Calculated properties

the insertion channel of the gas-phase SiCl₂ + ZnCl₂ reaction leading to Zn(SiCl₃)Cl was studied in collision theory for hard spheres 5 Å across (remark: not checked against measurements; no saddle was found, and the real rate may be far lower; may be far slower at low pressure), where its upper limit to log₁₀ k at 100 °C (high-pressure limit, k in cm³ molecule⁻¹ s⁻¹) equals -9.5, its upper limit to log₁₀ k at 200 °C (high-pressure limit, k in cm³ molecule⁻¹ s⁻¹) equals -9.5, its upper limit to log₁₀ k at 300 °C (high-pressure limit, k in cm³ molecule⁻¹ s⁻¹) equals -9.4 and its upper limit to log₁₀ k at 400 °C (high-pressure limit, k in cm³ molecule⁻¹ s⁻¹) equals -9.4. Within collision-limit rate theory on PW6B95-D3(BJ)//ωB97X-D3(BJ), the bimolecular gas-phase abstraction step Br + SiH₄ → SiH₃ + HBr (remark: no saddle was found, and the real rate may be far lower) is found to have an upper limit to log₁₀ k at 100 °C (high-pressure limit, k in cm³ molecule⁻¹ s⁻¹) of -10.2, an upper limit to log₁₀ k at 200 °C (high-pressure limit, k in cm³ molecule⁻¹ s⁻¹) of -9.7, an upper limit to log₁₀ k at 300 °C (high-pressure limit, k in cm³ molecule⁻¹ s⁻¹) of -9.5 and an upper limit to log₁₀ k at 400 °C (high-pressure limit, k in cm³ molecule⁻¹ s⁻¹) of -9.3. Within collision theory for hard spheres 5 Å across, the insertion channel of the gas-phase SiH₂ + TiBr₄ reaction leading to Ti(SiH₂Br)Br₃ (remark: not checked against measurements; no saddle was found, and the real rate may be far lower; may be far slower at low pressure) is found to have an upper limit to log₁₀ k at 100 °C (high-pressure limit, k in cm³ molecule⁻¹ s⁻¹) of -9.4, an upper limit to log₁₀ k at 200 °C (high-pressure limit, k in cm³ molecule⁻¹ s⁻¹) of -9.3, an upper limit to log₁₀ k at 300 °C (high-pressure limit, k in cm³ molecule⁻¹ s⁻¹) of -9.3 and an upper limit to log₁₀ k at 400 °C (high-pressure limit, k in cm³ molecule⁻¹ s⁻¹) of -9.3. the exchange reaction ZrF₄(g) + Al(C₂H₅)₃(g) → Zr(C₂H₅)F₃(g) + Al(C₂H₅)₂F(g) was studied in collision-limit rate theory on ωB97M-V//ωB97X-D3(BJ) (remark: not checked against measurements; no saddle was found, and the real rate may be far lower; the pair may be trapped as a complex), where its upper limit to log₁₀ k at 100 °C (high-pressure limit, k in cm³ molecule⁻¹ s⁻¹) equals -10.2, its upper limit to log₁₀ k at 200 °C (high-pressure limit, k in cm³ molecule⁻¹ s⁻¹) equals -9.8, its upper limit to log₁₀ k at 300 °C (high-pressure limit, k in cm³ molecule⁻¹ s⁻¹) equals -9.7 and its upper limit to log₁₀ k at 400 °C (high-pressure limit, k in cm³ molecule⁻¹ s⁻¹) equals -9.6. the exchange reaction Nb(CH₃O)₅(g) + Al(CH₃)₃(g) → Nb(CH₃O)₄(CH₃)(g) + Al(CH₃O)(CH₃)₂(g) was studied in collision-limit rate theory on ωB97M-V//ωB97X-D3(BJ) (remark: not checked against measurements; no saddle was found, and the real rate may be far lower; the pair may be trapped as a complex), where its upper limit to log₁₀ k at 100 °C (high-pressure limit, k in cm³ molecule⁻¹ s⁻¹) equals -9.5, its upper limit to log₁₀ k at 200 °C (high-pressure limit, k in cm³ molecule⁻¹ s⁻¹) equals -9.5, its upper limit to log₁₀ k at 300 °C (high-pressure limit, k in cm³ molecule⁻¹ s⁻¹) equals -9.4 and its upper limit to log₁₀ k at 400 °C (high-pressure limit, k in cm³ molecule⁻¹ s⁻¹) equals -9.4. the exchange reaction NbF₅(g) + AlI₃(g) → NbF₄I(g) + AlFI₂(g) was studied in collision-limit rate theory on PW6B95-D3(BJ)//ωB97X-D3(BJ) (remark: not checked against measurements; no saddle was found, and the real rate may be far lower), where its upper limit to log₁₀ k at 100 °C (high-pressure limit, k in cm³ molecule⁻¹ s⁻¹) equals -9.9, its upper limit to log₁₀ k at 200 °C (high-pressure limit, k in cm³ molecule⁻¹ s⁻¹) equals -9.8, its upper limit to log₁₀ k at 300 °C (high-pressure limit, k in cm³ molecule⁻¹ s⁻¹) equals -9.7 and its upper limit to log₁₀ k at 400 °C (high-pressure limit, k in cm³ molecule⁻¹ s⁻¹) equals -9.7. Within collision theory for hard spheres 5 Å across, the exchange reaction MoCl₄(g) + AlI₃(g) → MoCl₃I(g) + AlClI₂(g) (remark: not checked against measurements; no saddle was found, and the real rate may be far lower) is found to have an upper limit to log₁₀ k at 100 °C (high-pressure limit, k in cm³ molecule⁻¹ s⁻¹) of -9.7, an upper limit to log₁₀ k at 200 °C (high-pressure limit, k in cm³ molecule⁻¹ s⁻¹) of -9.7, an upper limit to log₁₀ k at 300 °C (high-pressure limit, k in cm³ molecule⁻¹ s⁻¹) of -9.7 and an upper limit to log₁₀ k at 400 °C (high-pressure limit, k in cm³ molecule⁻¹ s⁻¹) of -9.6. Within collision-limit rate theory on PBE0-D3(BJ)//ωB97X-D3(BJ), the gas-phase ligand exchange Al(CH3CH(CH3)O)(CH3)2 + AlH3 → AlH(CH3CH(CH3)O)(CH3) + AlH2(CH3) (remark: not checked against measurements; no saddle was found, and the real rate may be far lower; the pair may be trapped as a complex) is found to have an upper limit to log₁₀ k at 100 °C (high-pressure limit, k in cm³ molecule⁻¹ s⁻¹) of -9.5, an upper limit to log₁₀ k at 200 °C (high-pressure limit, k in cm³ molecule⁻¹ s⁻¹) of -9.4, an upper limit to log₁₀ k at 300 °C (high-pressure limit, k in cm³ molecule⁻¹ s⁻¹) of -9.4 and an upper limit to log₁₀ k at 400 °C (high-pressure limit, k in cm³ molecule⁻¹ s⁻¹) of -9.3. the exchange reaction Nb(CH₃)₃Cl₂(g) + BH₃(g) → NbH(CH₃)₃Cl(g) + BH₂Cl(g) was studied in collision-limit rate theory on PBE0-D3(BJ)//ωB97X-D3(BJ) (remark: not checked against measurements; no saddle was found, and the real rate may be far lower; the pair may be trapped as a complex), where its upper limit to log₁₀ k at 100 °C (high-pressure limit, k in cm³ molecule⁻¹ s⁻¹) equals -16.9, its upper limit to log₁₀ k at 200 °C (high-pressure limit, k in cm³ molecule⁻¹ s⁻¹) equals -14.9, its upper limit to log₁₀ k at 300 °C (high-pressure limit, k in cm³ molecule⁻¹ s⁻¹) equals -13.6 and its upper limit to log₁₀ k at 400 °C (high-pressure limit, k in cm³ molecule⁻¹ s⁻¹) equals -12.6. the exchange reaction MoBr₄(g) + Al(CH₃)₂Cl(g) → MoBr₃Cl(g) + Al(CH₃)₂Br(g) was studied in collision-limit rate theory on CCSD(T)//ωB97X-D3(BJ) (remark: not checked against measurements; no saddle was found, and the real rate may be far lower), where its upper limit to log₁₀ k at 100 °C (high-pressure limit, k in cm³ molecule⁻¹ s⁻¹) equals -10.5, its upper limit to log₁₀ k at 200 °C (high-pressure limit, k in cm³ molecule⁻¹ s⁻¹) equals -10.2, its upper limit to log₁₀ k at 300 °C (high-pressure limit, k in cm³ molecule⁻¹ s⁻¹) equals -10.0 and its upper limit to log₁₀ k at 400 °C (high-pressure limit, k in cm³ molecule⁻¹ s⁻¹) equals -9.8. Within collision-limit rate theory on PBE0-D3(BJ)//ωB97X-D3(BJ), the exchange reaction TiF₄(g) + AlH(CH₃)₂(g) → TiHF₃(g) + Al(CH₃)₂F(g) (remark: not checked against measurements; no saddle was found, and the real rate may be far lower) is found to have an upper limit to log₁₀ k at 100 °C (high-pressure limit, k in cm³ molecule⁻¹ s⁻¹) of -9.7, an upper limit to log₁₀ k at 200 °C (high-pressure limit, k in cm³ molecule⁻¹ s⁻¹) of -9.6, an upper limit to log₁₀ k at 300 °C (high-pressure limit, k in cm³ molecule⁻¹ s⁻¹) of -9.5 and an upper limit to log₁₀ k at 400 °C (high-pressure limit, k in cm³ molecule⁻¹ s⁻¹) of -9.5. the gas-phase insertion Al(CH3)3 + SiF2 → Al(SiF2CH3)(CH3)2 was studied in collision theory for hard spheres 5 Å across (remark: not checked against measurements; no saddle was found, and the real rate may be far lower; one step's saddle wasn't found in DFT; may be far slower at low pressure), where its upper limit to log₁₀ k at 100 °C (high-pressure limit, k in cm³ molecule⁻¹ s⁻¹) equals -9.4, its upper limit to log₁₀ k at 200 °C (high-pressure limit, k in cm³ molecule⁻¹ s⁻¹) equals -9.4, its upper limit to log₁₀ k at 300 °C (high-pressure limit, k in cm³ molecule⁻¹ s⁻¹) equals -9.3 and its upper limit to log₁₀ k at 400 °C (high-pressure limit, k in cm³ molecule⁻¹ s⁻¹) equals -9.3. the gas-phase ligand exchange Cu(Me-amd) + Zn(C2H5)2 → Cu(C2H5) + Zn(Me-amd)(C2H5) (Me-amd: N,N'-dimethylacetamidinate) was studied in collision-limit rate theory on r²SCAN-D4//ωB97X-D3(BJ) (remark: not checked against measurements; no saddle was found, and the real rate may be far lower; the pair may be trapped as a complex), where its upper limit to log₁₀ k at 100 °C (high-pressure limit, k in cm³ molecule⁻¹ s⁻¹) equals -9.6, its upper limit to log₁₀ k at 200 °C (high-pressure limit, k in cm³ molecule⁻¹ s⁻¹) equals -9.5, its upper limit to log₁₀ k at 300 °C (high-pressure limit, k in cm³ molecule⁻¹ s⁻¹) equals -9.5 and its upper limit to log₁₀ k at 400 °C (high-pressure limit, k in cm³ molecule⁻¹ s⁻¹) equals -9.4. the gas-phase ligand exchange TiBr4 + Al(CH3)2Cl → TiBr3Cl + Al(CH3)2Br was studied in collision-limit rate theory on r²SCAN-D4//ωB97X-D3(BJ) (remark: not checked against measurements; no saddle was found, and the real rate may be far lower), where its upper limit to log₁₀ k at 100 °C (high-pressure limit, k in cm³ molecule⁻¹ s⁻¹) equals -9.7, its upper limit to log₁₀ k at 200 °C (high-pressure limit, k in cm³ molecule⁻¹ s⁻¹) equals -9.7, its upper limit to log₁₀ k at 300 °C (high-pressure limit, k in cm³ molecule⁻¹ s⁻¹) equals -9.6 and its upper limit to log₁₀ k at 400 °C (high-pressure limit, k in cm³ molecule⁻¹ s⁻¹) equals -9.6. the protolytic elimination of HCl from CoCl₂ + HI to form CoClI in the gas phase was studied in collision-limit rate theory on r²SCAN-D4//ωB97X-D3(BJ) (remark: the same calculation in ωB97M-V missed its lab check on rates; no saddle was found, and the real rate may be far lower), where its upper limit to log₁₀ k at 100 °C (high-pressure limit, k in cm³ molecule⁻¹ s⁻¹) equals -9.6, its upper limit to log₁₀ k at 200 °C (high-pressure limit, k in cm³ molecule⁻¹ s⁻¹) equals -9.5, its upper limit to log₁₀ k at 300 °C (high-pressure limit, k in cm³ molecule⁻¹ s⁻¹) equals -9.5 and its upper limit to log₁₀ k at 400 °C (high-pressure limit, k in cm³ molecule⁻¹ s⁻¹) equals -9.4. Within collision theory for hard spheres 5 Å across, the exchange reaction TaBr₅(g) + Zn(C₂H₅)₂(g) → Ta(C₂H₅)Br₄(g) + Zn(C₂H₅)Br(g) (remark: not checked against measurements; no saddle was found, and the real rate may be far lower) is found to have an upper limit to log₁₀ k at 100 °C (high-pressure limit, k in cm³ molecule⁻¹ s⁻¹) of -9.7, an upper limit to log₁₀ k at 200 °C (high-pressure limit, k in cm³ molecule⁻¹ s⁻¹) of -9.6, an upper limit to log₁₀ k at 300 °C (high-pressure limit, k in cm³ molecule⁻¹ s⁻¹) of -9.6 and an upper limit to log₁₀ k at 400 °C (high-pressure limit, k in cm³ molecule⁻¹ s⁻¹) of -9.5. Within collision-limit rate theory on r²SCAN-D4//ωB97X-D3(BJ), the reaction Al(CH₃)₂Cl(g) + SiH₃N(CH₃)₂(g) → Al(N(CH₃)₂)(CH₃)₂(g) + SiH₃Cl(g) (ligand exchange) (remark: not checked against measurements; no saddle was found, and the real rate may be far lower) is found to have an upper limit to log₁₀ k at 100 °C (high-pressure limit, k in cm³ molecule⁻¹ s⁻¹) of -15.3, an upper limit to log₁₀ k at 200 °C (high-pressure limit, k in cm³ molecule⁻¹ s⁻¹) of -14.3, an upper limit to log₁₀ k at 300 °C (high-pressure limit, k in cm³ molecule⁻¹ s⁻¹) of -13.6 and an upper limit to log₁₀ k at 400 °C (high-pressure limit, k in cm³ molecule⁻¹ s⁻¹) of -13.2. Within collision-limit rate theory on ωB97M-V//ωB97X-D3(BJ), the exchange reaction HfCl₄(g) + AlH₃(g) → HfHCl₃(g) + AlH₂Cl(g) (remark: not checked against measurements; no saddle was found, and the real rate may be far lower) is found to have an upper limit to log₁₀ k at 100 °C (high-pressure limit, k in cm³ molecule⁻¹ s⁻¹) of -12.5, an upper limit to log₁₀ k at 200 °C (high-pressure limit, k in cm³ molecule⁻¹ s⁻¹) of -11.5, an upper limit to log₁₀ k at 300 °C (high-pressure limit, k in cm³ molecule⁻¹ s⁻¹) of -10.8 and an upper limit to log₁₀ k at 400 °C (high-pressure limit, k in cm³ molecule⁻¹ s⁻¹) of -10.4. Within collision-limit rate theory on PBE0-D3(BJ)//ωB97X-D3(BJ), the exchange reaction TiF₄(g) + Al(CH₃)₂Cl(g) → TiClF₃(g) + Al(CH₃)₂F(g) (remark: not checked against measurements; no saddle was found, and the real rate may be far lower) is found to have an upper limit to log₁₀ k at 100 °C (high-pressure limit, k in cm³ molecule⁻¹ s⁻¹) of -9.9, an upper limit to log₁₀ k at 200 °C (high-pressure limit, k in cm³ molecule⁻¹ s⁻¹) of -9.8, an upper limit to log₁₀ k at 300 °C (high-pressure limit, k in cm³ molecule⁻¹ s⁻¹) of -9.7 and an upper limit to log₁₀ k at 400 °C (high-pressure limit, k in cm³ molecule⁻¹ s⁻¹) of -9.6. the exchange reaction TaF₅(g) + BH₃(g) → TaHF₄(g) + BH₂F(g) was studied in collision-limit rate theory on r²SCAN-D4//ωB97X-D3(BJ) (remark: not checked against measurements; no saddle was found, and the real rate may be far lower), where its upper limit to log₁₀ k at 100 °C (high-pressure limit, k in cm³ molecule⁻¹ s⁻¹) equals -12.2, its upper limit to log₁₀ k at 200 °C (high-pressure limit, k in cm³ molecule⁻¹ s⁻¹) equals -11.3, its upper limit to log₁₀ k at 300 °C (high-pressure limit, k in cm³ molecule⁻¹ s⁻¹) equals -10.7 and its upper limit to log₁₀ k at 400 °C (high-pressure limit, k in cm³ molecule⁻¹ s⁻¹) equals -10.3. Within collision-limit rate theory on CCSD(T)//ωB97X-D3(BJ), the protolytic elimination of HBr from ScBr₃ + HI to form ScBr₂I in the gas phase (remark: the same calculation in ωB97M-V missed its lab check on rates; no saddle was found, and the real rate may be far lower) is found to have an upper limit to log₁₀ k at 100 °C (high-pressure limit, k in cm³ molecule⁻¹ s⁻¹) of -10.8, an upper limit to log₁₀ k at 200 °C (high-pressure limit, k in cm³ molecule⁻¹ s⁻¹) of -10.4, an upper limit to log₁₀ k at 300 °C (high-pressure limit, k in cm³ molecule⁻¹ s⁻¹) of -10.2 and an upper limit to log₁₀ k at 400 °C (high-pressure limit, k in cm³ molecule⁻¹ s⁻¹) of -10.1. the oxidative addition reaction Ni(CO)₃ + SiH₂Cl₂ → NiH(SiHCl₂)(CO)₃ in the gas phase was studied in collision-limit rate theory on ωB97M-V//ωB97X-D3(BJ) (remark: this method missed its lab check on rates; no saddle was found, and the real rate may be far lower; may be far slower at low pressure; the bond is only partly broken in the product), where its upper limit to log₁₀ k at 100 °C (high-pressure limit, k in cm³ molecule⁻¹ s⁻¹) equals -10.9, its upper limit to log₁₀ k at 200 °C (high-pressure limit, k in cm³ molecule⁻¹ s⁻¹) equals -11.5, its upper limit to log₁₀ k at 300 °C (high-pressure limit, k in cm³ molecule⁻¹ s⁻¹) equals -11.9 and its upper limit to log₁₀ k at 400 °C (high-pressure limit, k in cm³ molecule⁻¹ s⁻¹) equals -12.2. the gas-phase silylation ScBr3 + SiH2Cl2 → Sc(SiHCl2)Br2 + HBr was studied in collision-limit rate theory on r²SCAN-D4//ωB97X-D3(BJ) (remark: not checked against measurements; no saddle was found, and the real rate may be far lower), where its upper limit to log₁₀ k at 100 °C (high-pressure limit, k in cm³ molecule⁻¹ s⁻¹) equals -31.3, its upper limit to log₁₀ k at 200 °C (high-pressure limit, k in cm³ molecule⁻¹ s⁻¹) equals -26.8, its upper limit to log₁₀ k at 300 °C (high-pressure limit, k in cm³ molecule⁻¹ s⁻¹) equals -23.8 and its upper limit to log₁₀ k at 400 °C (high-pressure limit, k in cm³ molecule⁻¹ s⁻¹) equals -21.6. the gas-phase oxidative addition Rh(CH2CHCH2)(CO) + SiH2Cl2 → RhH(CH2CHCH2)(SiHCl2)(CO) was studied in collision theory for hard spheres 5 Å across (remark: not checked against measurements; no saddle was found, and the real rate may be far lower; may be far slower at low pressure), where its upper limit to log₁₀ k at 100 °C (high-pressure limit, k in cm³ molecule⁻¹ s⁻¹) equals -9.6, its upper limit to log₁₀ k at 200 °C (high-pressure limit, k in cm³ molecule⁻¹ s⁻¹) equals -9.5, its upper limit to log₁₀ k at 300 °C (high-pressure limit, k in cm³ molecule⁻¹ s⁻¹) equals -9.5 and its upper limit to log₁₀ k at 400 °C (high-pressure limit, k in cm³ molecule⁻¹ s⁻¹) equals -9.4. Within collision-limit rate theory on PW6B95-D3(BJ)//ωB97X-D3(BJ), the gas-phase ligand exchange Ni(CH2CHCH2)Cp + AlI3 → NiCpI + Al(CH2CHCH2)I2 (remark: not checked against measurements; no saddle was found, and the real rate may be far lower; needs a change of spin, so may be far slower) is found to have a triplet-channel upper bound on log₁₀[k∞(100 °C)/(cm³ molecule⁻¹ s⁻¹)] of -11.8, a triplet-channel upper bound on log₁₀[k∞(200 °C)/(cm³ molecule⁻¹ s⁻¹)] of -11.0, a triplet-channel upper bound on log₁₀[k∞(300 °C)/(cm³ molecule⁻¹ s⁻¹)] of -10.5 and a triplet-channel upper bound on log₁₀[k∞(400 °C)/(cm³ molecule⁻¹ s⁻¹)] of -10.2. the gas-phase ligand exchange HfF4 + Zn(C2H5)2 → Hf(C2H5)F3 + Zn(C2H5)F was studied in collision-limit rate theory on ωB97M-V//ωB97X-D3(BJ) (remark: not checked against measurements; no saddle was found, and the real rate may be far lower), where its upper limit to log₁₀ k at 100 °C (high-pressure limit, k in cm³ molecule⁻¹ s⁻¹) equals -22.4, its upper limit to log₁₀ k at 200 °C (high-pressure limit, k in cm³ molecule⁻¹ s⁻¹) equals -19.5, its upper limit to log₁₀ k at 300 °C (high-pressure limit, k in cm³ molecule⁻¹ s⁻¹) equals -17.5 and its upper limit to log₁₀ k at 400 °C (high-pressure limit, k in cm³ molecule⁻¹ s⁻¹) equals -16.2. Within collision theory for hard spheres 5 Å across, the gas-phase abstraction Pt(MeCp)(CH3)3 + OH → Pt(MeCp)(CH2)(CH3)2 + H2O (remark: not checked against measurements; no saddle was found, and the real rate may be far lower) is found to have an upper limit to log₁₀ k at 100 °C (high-pressure limit, k in cm³ molecule⁻¹ s⁻¹) of -9.3, an upper limit to log₁₀ k at 200 °C (high-pressure limit, k in cm³ molecule⁻¹ s⁻¹) of -9.2, an upper limit to log₁₀ k at 300 °C (high-pressure limit, k in cm³ molecule⁻¹ s⁻¹) of -9.2 and an upper limit to log₁₀ k at 400 °C (high-pressure limit, k in cm³ molecule⁻¹ s⁻¹) of -9.1. Within collision theory for hard spheres 5 Å across, the gas-phase ligand exchange Rh(Me-amd)(CO)2 + AlH3 → RhH(CO)2 + AlH2(Me-amd) (Me-amd: N,N'-dimethylacetamidinate) (remark: not checked against measurements; no saddle was found, and the real rate may be far lower; one step's saddle wasn't found in DFT; the pair may be trapped as a complex) is found to have an upper limit to log₁₀ k at 100 °C (high-pressure limit, k in cm³ molecule⁻¹ s⁻¹) of -9.4, an upper limit to log₁₀ k at 200 °C (high-pressure limit, k in cm³ molecule⁻¹ s⁻¹) of -9.3, an upper limit to log₁₀ k at 300 °C (high-pressure limit, k in cm³ molecule⁻¹ s⁻¹) of -9.3 and an upper limit to log₁₀ k at 400 °C (high-pressure limit, k in cm³ molecule⁻¹ s⁻¹) of -9.2. Within collision theory for hard spheres 5 Å across, the gas-phase oxidative addition Rh(C2H4)Cp + HCl → RhH(C2H4)CpCl (remark: not checked against measurements; no saddle was found, and the real rate may be far lower; may be far slower at low pressure) is found to have an upper limit to log₁₀ k at 100 °C (high-pressure limit, k in cm³ molecule⁻¹ s⁻¹) of -9.4, an upper limit to log₁₀ k at 200 °C (high-pressure limit, k in cm³ molecule⁻¹ s⁻¹) of -9.3, an upper limit to log₁₀ k at 300 °C (high-pressure limit, k in cm³ molecule⁻¹ s⁻¹) of -9.3 and an upper limit to log₁₀ k at 400 °C (high-pressure limit, k in cm³ molecule⁻¹ s⁻¹) of -9.3. Within collision theory for hard spheres 5 Å across, the insertion channel of the gas-phase SiCl₂ + NbBr₅ reaction leading to Nb(SiBrCl₂)Br₄ (remark: not checked against measurements; no saddle was found, and the real rate may be far lower; may be far slower at low pressure) is found to have an upper limit to log₁₀ k at 100 °C (high-pressure limit, k in cm³ molecule⁻¹ s⁻¹) of -9.6, an upper limit to log₁₀ k at 200 °C (high-pressure limit, k in cm³ molecule⁻¹ s⁻¹) of -9.6, an upper limit to log₁₀ k at 300 °C (high-pressure limit, k in cm³ molecule⁻¹ s⁻¹) of -9.5 and an upper limit to log₁₀ k at 400 °C (high-pressure limit, k in cm³ molecule⁻¹ s⁻¹) of -9.5. Within collision-limit rate theory on CCSD(T)//ωB97X-D3(BJ), the gas-phase ligand exchange Ta(CH3)3Cl2 + BH3 → TaH(CH3)3Cl + BH2Cl (remark: not checked against measurements; no saddle was found, and the real rate may be far lower) is found to have an upper limit to log₁₀ k at 100 °C (high-pressure limit, k in cm³ molecule⁻¹ s⁻¹) of -20.3, an upper limit to log₁₀ k at 200 °C (high-pressure limit, k in cm³ molecule⁻¹ s⁻¹) of -17.6, an upper limit to log₁₀ k at 300 °C (high-pressure limit, k in cm³ molecule⁻¹ s⁻¹) of -15.8 and an upper limit to log₁₀ k at 400 °C (high-pressure limit, k in cm³ molecule⁻¹ s⁻¹) of -14.6. the gas-phase protolysis ZnCl2 + HN(CH3)2 → Zn(N(CH3)2)Cl + HCl was studied in collision-limit rate theory on PBE0-D3(BJ)//ωB97X-D3(BJ) (remark: the same calculation in ωB97M-V missed its lab check on rates; no saddle was found, and the real rate may be far lower), where its upper limit to log₁₀ k at 100 °C (high-pressure limit, k in cm³ molecule⁻¹ s⁻¹) equals -25.5, its upper limit to log₁₀ k at 200 °C (high-pressure limit, k in cm³ molecule⁻¹ s⁻¹) equals -22.1, its upper limit to log₁₀ k at 300 °C (high-pressure limit, k in cm³ molecule⁻¹ s⁻¹) equals -19.9 and its upper limit to log₁₀ k at 400 °C (high-pressure limit, k in cm³ molecule⁻¹ s⁻¹) equals -18.3.